At the MACE-MPA-0 (machine-learned potential) level, Cl₆Cs₂KRh in No. 225 shows a volume of 31.8 Å3/atom.